Calculations on MnFe3Co4 (R-3m, no. 166) with r²SCAN yield a density of 8.15 g/cm³, an energy above competing phases of 292 meV/atom, a cohesive energy of 4.46 eV/atom and a states at Fermi level of 0.78 per eV per atom. Calculations on CsCu6 (P-3m1, no. 164) with r2SCAN+rVV10 yield a theoretical band gap of 0.00 eV. Calculations on a (01-14)-oriented La6SiTe5 surface (P-3m1, no. 164) with r²SCAN (remark: on (01−14), next to La) yield a barrier to splitting gaseous H2 in r2SCAN of 0.13 eV, a barrier to splitting adsorbed H2 in r2SCAN of 0.27 eV and a transition-state energy for splitting H2 in r2SCAN of 0.13 eV. With r²SCAN, we obtain for the (001) surface of CaSi2S5 (Cmce) an ionization energy of 6.61 eV. With r²SCAN, we obtain for a (1 1 1)-oriented PtCu3N surface (Pm-3m, no. 221) a work function of 5.61 eV. With r²SCAN, we obtain for OsSi4P4 (P1) an electronic permittivity by r2SCAN of 13.15. Calculations on a (1 0 0)-oriented MgTa2O6 surface (P42/mnm, no. 136) (slab: large) with the study of adsorption in HSE06+D4 (starting from r2SCAN's structures) yield an adsorption energy of OH by HSE06+D4 of 1.51 eV. With HSE06, we obtain for orthorhombic perovskite SrZrO3 (Pnma, no. 62) a theoretical least direct gap of 5.34 eV. With r2SCAN+rVV10, we obtain for a (10-10)-oriented AcI3 surface (P63/m, no. 176) a surface energy of 0.18 J/m². With r2SCAN+rVV10, we obtain for NaMgAl13Te20 (P1, no. 1) a density of 4.37 g/cm³, an energy above competing phases of 23 meV/atom and a cohesive energy of 3.48 eV/atom. Calculations on a neutral tellurium vacancy in Cs2SnTe3 (C2/m, no. 12) with HSE06+D3 yield a change of the net moment by a vacancy of 0.00 μB. Calculations on Sr6Hf4Ti5O24 (Cm, no. 8) with r²SCAN yield a shear modulus of 72 GPa and a Young's modulus of 188 GPa. Calculations on half-Heusler HfIrSb with r2SCAN+rVV10 yield a formation energy of -1.04 eV per atom. Calculations on CdAl3SnAs5 (P21, no. 4) with r2SCAN+rVV10 yield a shear modulus of 36 GPa and a Young's modulus of 92 GPa. Calculations on Hg3Te2Se (Imm2, no. 44) with r2SCAN+rVV10 yield a formation energy of -0.18 eV per atom. Calculations on an interstitial hydrogen atom in CaFe2O4-type BaGd2O4 with r²SCAN (remark: may include the filling of a band) yield a binding energy of one added H atom of -2.09 eV.